With derived from HSE06, and from the study of self-trapping (r²SCAN+rVV10, with the carrier's self-interaction removed), with any spin-orbit correction, we obtain for thallium tetracyanoborate (TlBC4N4) (space group I41/a) a calculated band gap (including any spin-orbit correction) minus the self-trapped hole level depth of 3.30 eV.

Calculations on Sc2GeO5 (space group C2/c) with derived from HSE06, and from the study of self-trapping (r²SCAN, with the carrier's self-interaction removed), with any spin-orbit correction yield a calculated band gap (including any spin-orbit correction) minus the self-trapped hole level depth of 4.15 eV.

Calculations on olivine LiInGeO4 with derived from HSE06, and from the study of self-trapping (r²SCAN, with the carrier's self-interaction removed), with any spin-orbit correction yield a calculated band gap (including any spin-orbit correction) minus the self-trapped hole level depth of 2.35 eV.

With derived from HSE06, and from the study of self-trapping (r²SCAN, with the carrier's self-interaction removed), with any spin-orbit correction, we obtain for scheelite-type strontium tungsten oxide a calculated band gap (including any spin-orbit correction) minus the self-trapped hole level depth of 4.35 eV.